Calculated properties

IrF on C-precovered Ir(111) (3.9 C/nm²), surface cell area 1.03 nm² by optB88-vdW//rev-vdW-DF2 (remark: the same calculation in rev-vdW-DF2 missed its lab check on clean surfaces; the search may have missed a lower arrangement of the layer) => formation energy (against Ir(s), HF(g) and H2(g)) 0.52 eV, change in adsorption energy from the clean surface (positive if weaker) -0.06 eV
cyclo[CH2CH2CH2CHCHCH] adsorbed on Mo/N-terminated β-Mo2N(001) by RPBE//rev-vdW-DF2 (remark: the same calculation in rev-vdW-DF2 missed its lab check) => formation energy (against CH4(g) and H2(g)) 6.15 eV
SiCl2F adsorbed on Si-terminated IrSi(011) (axes b < a < c) by r2SCAN+rVV10//rev-vdW-DF2 (remark: the same calculation in rev-vdW-DF2 missed its lab check; some starts fell apart, so it may be short-lived) => formation energy (against HF(g), SiH4(g), HCl(g) and H2(g)) -4.72 eV
a-InGaZnO$_4$ + 1 H2O (incorporated molecularly or as 2 OH), at a site beside a void where it rests at charge 0 as two hydroxyls, with O bonded to Ga at 1.83 Å, Zn at 1.92 Å, and O bonded to Ga at 1.91 Å, In at 2.11 Å, Fermi level at the conduction band minimum, against water vapour by HSE06 (relaxed in HSE06) (remark: a learned potential made the glass; not checked against measurements, and a related check on crystals missed; without dispersion; one site in one model; includes a lasting rearrangement of the glass) => formation energy (charge 0) -1.31 eV
STHs (O-O peroxide defect, q = +2) in a-In-Zn-O (In/Zn = 1/5), averaged over sites at the valence band maximum, Fermi level at the CBM, relative to the defect-free film by r²SCAN (remark: a learned potential made the glass; not checked against measurements, and a related check on crystals missed) => formation energy (charge +2) 2.42 eV
SiHBr2 adsorbed on Si-terminated tetragonal WSi2(112) by r2SCAN+rVV10//rev-vdW-DF2 (remark: the same calculation in rev-vdW-DF2 missed its lab check; some starts fell apart, so it may be short-lived) => formation energy (against HBr(g), SiH4(g) and H2(g)) -2.85 eV
surface-bound CH$_2$CHCHN(CH$_2$)CH$_2$ on silicon-terminated NiSi$_2$(111) by optB88-vdW//rev-vdW-DF2 (remark: the same calculation in rev-vdW-DF2 missed its lab check) => formation energy (against CH4(g), NH3(g) and H2(g)) 4.83 eV
H interstitial near the m-HfO$_2$(001)/a-SiO$_2$ interface, 5.6 Å into the monoclinic HfO2 from interface 2, bonded to 1 O at charge +1, bonded to 3 Hf at charge -1, Fermi level at the VBM of monoclinic HfO2, against H2 molecules by r²SCAN (remark: one site in one model; its depth differs with its charge; not checked against measurements) => formation energy (charge -1) 4.41 eV
adsorbed Ta(CH$_3$OH)(CH$_3$O)N species on the N-terminated (10$\bar{1}$1) facet of ε-phase TaN by optB88-vdW//rev-vdW-DF2 (remark: the same calculation in rev-vdW-DF2 missed its lab check) => formation energy (against Ta(s), CH4(g), H2O(g), NH3(g) and H2(g)) -2.27 eV
(N$_2$)_i in amorphous In–Ga–Zn–O (In:Ga:Zn = 4:2:3), mean for sites next to voids, Fermi energy at the conduction band edge, with respect to gaseous N$_2$ by HSE (remark: a learned potential made the glass; not checked against measurements; without dispersion) => formation energy (charge 0) 1.72 eV
CHOH/Co(0001) by r2SCAN+rVV10//rev-vdW-DF2 (remark: the same calculation in rev-vdW-DF2 missed its lab check; some starts fell apart, so it may be short-lived) => formation energy (against CH4(g), H2O(g) and H2(g)) 1.78 eV
atomic N coadsorbed with 9.8 preadsorbed CH per nm² on Ru(0001), surface cell area 1.02 nm² by optB88-vdW//rev-vdW-DF2 (remark: the same calculation in rev-vdW-DF2 missed its lab check on clean surfaces) => formation energy (against NH3(g) and H2(g)) 0.37 eV, change in adsorption energy from the clean surface (positive if weaker) 0.74 eV
STHs (O-O peroxide defect, q = +2) in a-In-Ga-O (In/Ga = 1/2), on atoms up to a few Å from an O site at the VB top, whose original bonds to Ga measured 1.84, 1.88 and 1.96 Å, Fermi level at the CB bottom, compared with the defect-free film by DD-PBE0 (remark: a learned potential made the glass; not checked against measurements, and a related check on crystals missed; one site in one model) => formation energy (charge +2) 4.84 eV
cyclo[CCHCH(O)CHCHCH] adsorbed on Rh(211) by rev-vdW-DF2 (remark: this method missed its lab check) => formation energy (against H2O(g), CH4(g) and H2(g)) 5.93 eV
V_O near the interfaces of a HfO$_2$/SiO$_2$ bilayer on Si(110), 0.6 Å into the amorphous SiO2 from interface 2, the first interface of SiO2 with HfO2, at a site bonded to 2 Hf + 1 Si, Fermi level at the VBM of Si, against O2 molecules by HSE (remark: one site in one model; not converged with the cell's size; not checked against measurements) => formation energy (charge +2) 3.90 eV, formation energy (charge +1) 5.27 eV
H interstitial in 1:1:4 (In:Ga:Zn) amorphous In-Ga-Zn oxide, averaged over sites, Fermi level at E$_C$, chemical potential from ½H$_2$ by HSE06 (relaxed in HSE06) (remark: a learned potential made the glass; not checked against measurements) => formation energy (charge +1) -0.61 eV, formation energy (charge -1, counting only the hydride at -1) 0.94 eV
interstitial molecular O$_2$ in amorphous gallium zinc oxide (Ga:Zn = 1:2), site next to a void, relaxing at q = 0 to triplet O$_2$ with no O–metal bonds, Fermi level at the CBM, referenced to gas-phase O$_2$ by HISS (remark: a learned potential made the glass; not checked against measurements, and a related check on crystals missed; without dispersion; one site in one model) => formation energy (charge 0) 0.30 eV, formation energy (charge -1) -0.74 eV, formation energy (charge -2) -1.89 eV
CH$_3$CHCHCH adsorbed at the (011) face of PtSi with Si termination (axis convention b < a < c) by RPBE//rev-vdW-DF2 (remark: the same calculation in rev-vdW-DF2 missed its lab check) => formation energy (against CH4(g) and H2(g)) 3.61 eV
an O vacancy near the interface of amorphous Al2O3 on amorphous In3GaZn2O8, 2.8 Å into the amorphous In3GaZn2O8 from interface 2, at a site bonded to 1 Ga + 1 In + 1 Zn, Fermi level at the VBM of amorphous In3GaZn2O8, against O2 molecules by HSE (remark: one site in one model; includes a wider rearrangement of the stack; not checked against measurements) => formation energy (charge 0) 3.29 eV
an O vacancy holding one H in amorphous In-Ga oxide (In:Ga = 1:5), mean over sites, Fermi level at the conduction band minimum, against ½O2 and ½H2 by DD-PBE0 (remark: a learned potential made the glass; not checked against measurements) => formation energy (charge +1) 4.35 eV
Ti(C2H5)Br3 adsorbed on Al-terminated γ-TiAl(110) by r2SCAN+rVV10//rev-vdW-DF2 (remark: the same calculation in rev-vdW-DF2 missed its lab check; the slab's lower magnetic state isn't used) => formation energy (against Ti(s), HBr(g), CH4(g) and H2(g)) -4.88 eV
an interstitial O2 molecule in amorphous Ga-Zn oxide (Ga:Zn = 2:1), at a site beside a void where it rests at charge 0 as a triplet O2 molecule, with O bonded to Zn at 2.44 Å, and O bonded to no metal, Fermi level at the conduction band minimum, against O2 gas by HISS (remark: a learned potential made the glass; not checked against measurements, and a related check on crystals missed; without dispersion; one site in one model) => formation energy (charge 0) 0.65 eV, formation energy (charge -1) -0.65 eV, formation energy (charge -2) -1.79 eV
O at an interstitial site in amorphous Ga-Zn oxide (Ga:Zn = 5:1 at. ratio), at a site where it rests at charge 0 as a peroxide ion, with O bonded to Ga at 1.94 Å, Ga at 2.27 Å, and O bonded to Ga at 1.92 Å, Zn at 2.25 Å, Ga at 2.32 Å, Fermi level at the conduction band minimum, against ½O2 by r²SCAN (remark: a learned potential made the glass; not checked against measurements, and a related check on crystals missed; one site in one model) => formation energy (charge 0) 1.16 eV, formation energy (charge -2) -2.01 eV
(O$_2$)_i in amorphous In–Ga–Zn–O (In:Ga:Zn = 10:1:1), void-adjacent site, q = 0 geometry: triplet O$_2$, d(O–In) = 2.64 Å, no metal bond on the second O, E$_F$ = E$_{CBM}$, referenced to gas-phase O$_2$ by HSE06 (relaxed in HSE06) (remark: a learned potential made the glass; not checked against measurements, and a related check on crystals missed; without dispersion; one site in one model) => formation energy (charge 0) 1.43 eV, formation energy (charge -1) 0.93 eV
CHOH/NiAl(110) with mixed Al/Ni termination by optB88-vdW//rev-vdW-DF2 (remark: the same calculation in rev-vdW-DF2 missed its lab check) => formation energy (against CH4(g), H2O(g) and H2(g)) 1.85 eV
substitutional chlorine impurity (Cl_O) in amorphous In-Ga-Zn-O of composition In:Ga:Zn = 1:3:6, site: O, original bonds: Zn 1.93/1.98/2.00/2.11 Å, Fermi level: CBM, reference states: ½Cl$_2$ and ½O$_2$ by r²SCAN (remark: a learned potential made the glass; not checked against measurements; one site in one model; in a larger cell the conduction band may take its electrons) => formation energy (charge -1) 3.19 eV
interstitial O in amorphous Ga-Zn oxide (Ga:Zn = 1:1), at a site where it rests at charge 0 as a peroxide ion, with O bonded to Zn at 1.96 Å, Zn at 1.98 Å, and O bonded to Ga at 1.91 Å, Zn at 2.17 Å, Fermi level at the conduction band minimum, against ½O2 by r²SCAN (remark: a learned potential made the glass; not checked against measurements, and a related check on crystals missed; a single hole may be bound too weakly; one site in one model) => formation energy (charge -1) -0.31 eV
fluorine incorporated in place of oxygen in the amorphous Ga$_2$O$_3$ network, for E$_F$ at the conduction band minimum and ½F$_2$ and ½O$_2$ reservoirs, at the oxygen site formerly bound to gallium at 1.83, 1.93 and 1.95 Å by DD-PBE0 (remark: a learned potential made the glass; not checked against measurements; one site in one model) => formation energy (charge +1) 0.84 eV, formation energy (charge -1) 0.48 eV
atomic H adsorbed on Mo(110) precovered with 3.6 Br per nm², 1.12 nm² cell by RPBE//rev-vdW-DF2 (remark: the same calculation in rev-vdW-DF2 missed its lab check on clean surfaces) => formation energy (against H2(g)) -0.54 eV, change in adsorption energy from the clean surface (positive if weaker) 0.04 eV
substitutional fluorine impurity (F_O) in amorphous In-Ga-Zn-O of composition In:Ga:Zn = 3:1:1, mean over 3 sites with 3 In around the defect's anion, Fermi level at the conduction band minimum, against ½F2 and ½O2 by HSE (remark: a learned potential made the glass; not checked against measurements; some sites trap no further electrons) => formation energy (charge +1) -1.41 eV
CCCHCO/Cu(111) by optB88-vdW//rev-vdW-DF2 (remark: the same calculation in rev-vdW-DF2 missed its lab check) => formation energy (against CH4(g), H2O(g) and H2(g)) 7.55 eV
SiHI$_2$/CoSi$_2$(110) with mixed Co/Si termination by RPBE//rev-vdW-DF2 (remark: the same calculation in rev-vdW-DF2 missed its lab check; some starts fell apart, so it may be short-lived) => formation energy (against HI(g), SiH4(g) and H2(g)) -1.79 eV